{"formula": "rhombohedral Hf8C5N3", "sg": "R-3m", "case": "V(Hf)^{×} (next to 3 C and 3 N), calculated in a cell of 32 atoms", "xc": "DFT-r2SCAN", "average nearest-neighbor outward relaxation at the defect site [Å]": 0.115, "max. displacement of host atoms [Å]": 0.139}
{"formula": "monoclinic Ga2HgSe2Te2", "sg": "C2", "case": "V(Se)^{×}, calculated in a cell of 35 atoms", "xc": "DFT-HSE06", "average nearest-neighbor outward relaxation at the defect site [Å]": -0.128, "max. displacement of host atoms [Å]": 0.696}
{"formula": "tetragonal Co4ZrP2", "sg": "P4_2/mnm", "case": "V(P)^{×}, calculated in a cell of 28 atoms", "xc": "DFT-PBEsol", "average nearest-neighbor outward relaxation at the defect site [Å]": -0.040, "max. displacement of host atoms [Å]": 0.145}
{"formula": "hexagonal Nb3CN2", "sg": "P-6m2", "case": "V(C)^{×}, calculated in a cell of 48 atoms", "xc": "DFT-r2SCAN", "average nearest-neighbor outward relaxation at the defect site [Å]": 0.039, "max. displacement of host atoms [Å]": 0.043}